First-principles data

DFT-r2SCAN predicts that Hg3Co3B4O12 in R3 has a largest atomic spin magnetic moment of 2.670 μ_B.
DFT (LDA) gives RuIrGeSi in P4mm, tetragonal ((001) in-plane biaxial strain of +0.5%) an average DOS within approximately ±0.2 eV of the Fermi level of 0.512 states/eV per atom and a mean magnitude of the group velocity on the Fermi surface of 4.610 10⁵ m/s.
DFT (LDA) predicts that melonite (NiTe2) (uniaxially strained by -3% along [0001]) has a lowest q = 0 optical phonon frequency ν_opt (minus sign if imaginary) of 87.10 cm^-1.
TPSS gives body-centered cubic Ta ((110) in-plane biaxial strain of +3%) an average DOS within approximately ±0.2 eV of the Fermi level of 1.423 states/eV per atom, a mean magnitude of the group velocity on the Fermi surface of 5.586 10⁵ m/s and an average in-plane normal stress (+ tensile, − compressive) of 7.590 GPa.
DFT-PBE predicts that HfNbC2 in P4/mmm, tetragonal ((100) in-plane biaxial strain of +0.8%) has an average DOS within approximately ±0.2 eV of the Fermi level of 0.309 states/eV per atom, a mean magnitude of the group velocity on the Fermi surface of 6.913 10⁵ m/s, an E_strain of 2.719 meV atom⁻¹ and an average in-plane normal stress (+ tensile, − compressive) of 4.628 GPa.
DFT-HSE06 predicts that VSnS4 in P3m1 (+1% biaxial strain in the (0001) plane) has a largest atomic spin magnetic moment of 1.299 μ_B.
DFT-PBE gives CoIn3 in P63/mmc (remark: doubtful: it includes the strain energy of another functional's geometry) a ΔE_f of 0.30 eV/atom.
SevenNet-l3i5 (machine-learned potential) predicts that Hf2Zr3Ti3N8 in P2/m, monoclinic (-4.5% (001) biaxial strain, out-of-plane dimension fixed) has an E_strain of 100.7 meV atom⁻¹ and an average in-plane normal stress (+ tensile, − compressive) of -37.29 GPa.
GFN1-xTB (tight binding) predicts that Al3PAs2 in I-4m2, tetragonal has a G_H of 31.24 GPa, a VRH-averaged elastic modulus E of 81.30 GPa, an elastic modulus C11 of 118.0 GPa, an elastic modulus C12 of 32.11 GPa, an elastic modulus C13 of 54.63 GPa and an elastic modulus C33 of 95.24 GPa.
PBE+D3(BJ) predicts that Al3B3N4As2 in P3m1 has a ΔE_f of -0.05 eV/atom.
MACE-MPA-0 (machine-learned potential) predicts that AgMgBO3 in P6_3/mmc, hexagonal has a bulk elastic modulus of 115 GPa.
RPBE predicts that K2IBr in P4/mmm has an electron effective mass m* of 0.34 m_e.